Computed values

BaAs (P-6m2) was studied in r2SCAN, where its average electron effective mass equals 0.20 m0.